DFT results

r²SCAN with semicore states run on amorphous In-Ga-O with In:Ga = 3:1, O atom (bonded to 4 In at 2.12 to 2.24 Å), defect-free, quenched sample 2 (remark: such values missed their lab check; a learned potential made the glass) finished: ¹⁷O quadrupole coupling C_Q (eQV_zz/h) = -2.31 MHz
transition-state theory on r²SCAN+rVV10 run on β-phase Si3N4(0001) covered by 6.0 OH and 6.0 NH per nm², reaction O-H* + SiMe3(NMe2) → O-SiMe3* + HNMe2 (SiMe3(NMe2) = (dimethylamino)trimethylsilane), 1.50 nm² cell, gas at 10 Pa (remark: not checked against measurements; the slab has a lower form) finished: k_B T² d ln k_des/dT for the gaseous product at 250 °C = 0.38 eV, log10 of the frequency factor for desorption of the gaseous product in s⁻¹ at 250 °C = 16.3, base-10 logarithm of the product desorption rate constant in s⁻¹ at 250 °C = 12.6
HSE06 (partly with r²SCAN force constants) + T-matrix and Boltzmann transport run on α-Al2O3 (space group R-3c), aluminum-site phosphorus (P_Al), neutral, 1e20 defects/cm³ (remark: the same calculation in r2SCAN missed its lab check) finished: phonon thermal conductivity normal to the c-axis at 300 K = 30.3 W/mK, κ_L ∥ c at 300 K = 30.0 W/mK
transition-state theory on HSE06-D3(BJ)//r²SCAN+rVV10 with a CCSD(T) cluster correction run on (101) surface of α-cristobalite SiO2 with a single-silanol density of 4.9 nm⁻², etch step (*O)3Si(CH3) + H2O(g) → (*O)2Si(CH3)(OH) + *OH (H2O breaking the Si-O back bond), 1.63 nm² cell (remark: r2SCAN+rVV10 missed its lab check on barriers) finished: log₁₀[r(1 Torr, 25 °C)/s⁻¹] for reaction from the gas phase (r per free site) = -26.0, log₁₀[r(1 Torr, 250 °C)/s⁻¹] for reaction from the gas phase (r per free site) = -14.0, log₁₀[r(1 Torr, 600 °C)/s⁻¹] for reaction from the gas phase (r per free site) = -7.5, log base 10 of the per-second reaction rate constant of the adsorbed species at 25 °C = -24.4, log base 10 of the per-second reaction rate constant of the adsorbed species at 250 °C = -9.0, log base 10 of the per-second reaction rate constant of the adsorbed species at 600 °C = -0.8
r2SCAN meta-GGA run on In-Ga-Zn oxide (amorphous, 1:2:1 metal atomic ratio), Ga atom (bonded to 4 O; 3.24 Å from the defect) at an O vacancy (charge +2; the missing O was bonded to 2 Ga and 1 Zn; nearest metals Zn at 2.2 Å, Ga at 2.3 Å, Ga at 2.3 Å, Ga at 3.0 Å and Ga at 3.2 Å) (remark: not checked against measurements; a learned potential made the glass; without the cell's charged background, about 0.2 eV higher per unit of positive charge; with the core hole its sign may differ) finished: initial-state gallium 1s core-electron binding energy minus its mean value in the film without defects = 0.10 eV, Ga 1s binding energy shift in the initial-state approximation, relative to the same atom without the defect = 0.19 eV
harmonic transition-state theory on RPBE//rev-vdW-DF2 run on CH3C(C)CH* dissociation into CH3CC* and CH* on Mo(110) finished: log10 of the rate constant of the forward reaction in s⁻¹ at 200 °C = 7.1, log10 of the rate constant of the forward reaction in s⁻¹ at 300 °C = 8.1, log10 of the rate constant of the forward reaction in s⁻¹ at 400 °C = 8.7, log10 of the reverse rate constant in s⁻¹ at 300 °C, per site at unit coverages = 0.4
CCSD(T)//ωB97X-D3(BJ) run on the gas-phase dissociative electron attachment e⁻ + S3 → S2⁻ + S, parent molecule: trisulfur (remark: not checked against measurements; spin-contaminated) finished: 0 K thermochemical limit for the reaction = 0.83 eV
r²SCAN+rVV10 with PBEsol's Born charges and ε∞ run on perovskite compound BaTiO3, (111) film at -2% biaxial strain, space group R3m, pseudocubic axes a ≤ b ≤ c, single domain at 0 K and fixed strain (remark: this method missed its lab check; functionals disagree over twofold along one direction; the cell is polar, so this may be a frozen ferroelectric's response) finished: minimum eigenvalue of the total (electronic + ionic) dielectric tensor = 44.5, middle eigenvalue of ε_static = 71.7, largest principal static dielectric constant = 71.9
r2SCAN meta-GGA run on tetragonal rutile SnO2, oxygen-site nitrogen (N_O), neutral, 1 unpaired electron finished: N self-force constant along the softest principal axis = 5.7 eV/Å², middle eigenvalue of the on-site force-constant matrix of N = 16.2 eV/Å², on-site force constant of N along the stiffest direction = 26.2 eV/Å²
one-shot HSE06 on r²SCAN+rVV10 orbitals and geometries run on substrate-free HfO2 film 6 cation layers thick, cut parallel to the (001) plane of the monoclinic P21/c crystal, with 1 H2O taken up on each face per 26 Å² cell (remark: not checked against measurements; sensitive to the arrangement of H) finished: shift in bulk-based ionization potential from the bare-slab value (averaged over both surfaces) = -0.67 eV
LC-ωPBE-D3(BJ)/SMD//B3LYP-D4 run on the aqueous oxidation of the Si-H bond of Si(SiH3)2F-H (a cluster model of silicon) by H2O2, 3 further explicit waters, etchant at 1 mol/L, multistep oxidation (remark: this method missed its lab check) finished: Gibbs free energy of activation ΔG‡ at 25 °C for the greatest climb from the reactants or any previously reached minimum = 123.1 kJ/mol, log10 of the per-bond transition state theory rate in s⁻¹ at 25 °C in 1 M etchant = -8.8
r²SCAN+rVV10//PBE0-D3(BJ) run on gas-phase reaction Mo((CH3)3CN)2Cl2 → Mo((CH3)3CN)2Cl + Cl (remark: not checked against measurements) finished: molar reaction enthalpy at 298 K = 422.4 kJ/mol